DFT results

- InTa$_{3}$O$_{9}$ (space group P2$_{1}$/m): HSE net magnetization 0.0 μ_B/atom
- Pb$_{2}$SbI (space group R-3m), interstitial copper atom ($\mathrm{Cu_{i}}$): a hydrogen-like model (on r2SCAN+rVV10's band mass) (remark: a hydrogen-like estimate) donor CTL below the CB minimum 0.00 eV, deepest defect transition level, from the nearer of the VBM and CBM 0.00 eV
- TlSnTe$_{2}$ (space group P-3m1), (11-22) slab: r2SCAN+rVV10 surface energy per unit area 0.4 J/m2
- Y$_{5}$Se$_{3}$ (space group Pnma), (010) slab: r²SCAN surface energy per unit area 0.7 J/m2
- LaPdTl (space group P-62m): r²SCAN net magnetization 0.0 μ_B/atom
- KAlO$_{2}$ (space group Fd-3m): r2SCAN+rVV10 electron effective mass m* 0.45 m₀
- PbCu$_{2}$SiS$_{4}$ (space group P3$_{2}$21): r2SCAN+rVV10 G 29 GPa, Young's modulus E 75 GPa
- KMg$_{4}$Al$_{9}$Si$_{9}$O$_{36}$ (space group P1): r²SCAN E$_{f}$ -3.1 eV atom⁻¹
- B1 YSb: GGA-PBEsol E$_{f}$ -1.2 eV atom⁻¹; vs expt.: formation enthalpy = -1.15 eV/atom (NaCl type)
- V4O5F7 (space group P1), (111) surface: HSE06, as a correction to r2SCAN+rVV10 (remark: a learned potential puts a cut that couldn't be used 0.05 J/m² lower) ionization potential from the HSE06 hybrid functional 8.09 eV, EA (HSE06, most stable surface) 6.04 eV
- Cu$_{2}$InBSe$_{4}$ (space group I-4): HSE energy cost of the most favourable interchange of two atoms of different species 0.77 eV
- Zr4Al3 (space group P6/mmm), (21-30) surface: r²SCAN surface energy per unit area 2.0 J/m2
- RbAgO$_{2}$ (space group Cmcm): r²SCAN E$_{f}$ -0.8 eV atom⁻¹
- Tl$_{2}$TeS$_{4}$ (space group P2$_{1}$/c): r2SCAN+rVV10 energy gain upon hole self-trapping 0.02 eV, STH level depth 0.42 eV
- Zn$_{8}$GaSi$_{7}$Sb$_{16}$ (space group I-4), (100) slab: r²SCAN surface energy per unit area 0.6 J/m2
- Sr15CaCu8Ir8O48 (space group I-4): r2SCAN+U E$_{f}$ -1.9 eV atom⁻¹
- MnGe$_{2}$Se$_{4}$ (space group P2$_{1}$/m): r2SCAN+rVV10 interlayer slip barrier per unit area 8.36 meV Å⁻², interlayer slip barrier (harder-to-shear interface if there are two) 8.36 meV Å⁻²
- Zn$_{2}$SnSiAs$_{4}$ (space group I-4): r²SCAN mean atomic volume 23 A^3/atom
- Zr$_{2}$Co$_{3}$Ni$_{4}$ (space group Fmmm), (001) slab: r²SCAN workfunction 4.6 eV
- Cs$_{3}$IO$_{5}$ (space group P4/nmm): TASK TASK-calculated energy separation between the lowest direct gap and the fundamental gap 0.00 eV
- Sr2(O2)F2 (space group C2/m): r2SCAN+rVV10 incompressibility 82 GPa
- La$_{4}$CoO$_{8}$ (space group Cmmm), (111) slab: r²SCAN surface energy per unit area 0.9 J/m2
- ν-NdBO$_{3}$, U: 5, valence: 3: r2SCAN+U, with Nd³⁺ and U = 5 eV position of the highest occupied 4f level (r2SCAN+U) -2.5 eV, energy position of the first unoccupied 4f state from r²SCAN+U 4.7 eV
- FeGaAl (space group P4/nmm), (001) slab, sites: 1: RPA, on RPBE's structures RPA adsorption energy of H -0.42 eV